[r2SCAN+rVV10 shifted to the HSE06 gap] Co(CH4N2S)2(SCN)2 (P-1): direct optical absorption onset E_onset at 1 μm⁻¹ = 3.47 eV, calculated absorption onset relative to the band gap = 0.11 eV, direct optical absorption onset E_onset at 10 μm⁻¹ = 4.24 eV, coefficient of direct absorption for 589 nm light = 0.00 per μm, ideal solar cell efficiency for a 0.5 μm thick absorber with direct absorption only = 1.4 %
[r2SCAN+rVV10 shifted to the HSE06 gap] C5H14N2O7Se2V (P2_1): direct optical absorption onset E_onset at 1 μm⁻¹ = 4.31 eV, calculated absorption onset relative to the band gap = 0.28 eV, direct optical absorption onset E_onset at 10 μm⁻¹ = 6.44 eV, coefficient of direct absorption for 589 nm light = 0.00 per μm, ideal solar cell efficiency for a 0.5 μm thick absorber with direct absorption only = 0.0 %
[r2SCAN+rVV10 shifted to the HSE06 gap] Rb3Pm2AcSe6 (C2/m) (remark: 4f levels left out): direct optical absorption onset E_onset at 1 μm⁻¹ = 3.30 eV, calculated absorption onset relative to the band gap = 0.42 eV, direct optical absorption onset E_onset at 10 μm⁻¹ = 3.45 eV, coefficient of direct absorption for 589 nm light = 0.00 per μm, ideal solar cell efficiency for a 0.5 μm thick absorber with direct absorption only = 2.0 %
[r2SCAN+rVV10 shifted to the HSE06 gap] KRb5Cl6 (C2/m): direct optical absorption onset E_onset at 1 μm⁻¹ = 6.39 eV, calculated absorption onset relative to the band gap = 0.01 eV, direct optical absorption onset E_onset at 10 μm⁻¹ = 7.16 eV, coefficient of direct absorption for 589 nm light = 0.00 per μm, ideal solar cell efficiency for a 0.5 μm thick absorber with direct absorption only = 0.0 %